Calculated properties

When a Ga atom (bonded to 4 O; to 5 O without the defect; 2.55 Å from the defect) at an O vacancy holding one H (charge +1; as H on metal; the missing O was bonded to 1 In, 2 Ga and 1 Zn; nearest metals Ga at 1.7 Å, In at 2.5 Å, Ga at 2.6 Å, Zn at 2.7 Å and Ga at 3.4 Å) in InGaZnO4 in a low-density amorphous state at 5.53 g/cm³ is calculated with r2SCAN (remark: such values missed their lab check; a learned potential made the glass), the ⁷¹Ga NMR quadrupolar coupling parameter C_Q is -9.3 MHz and the ηQ is 0.81.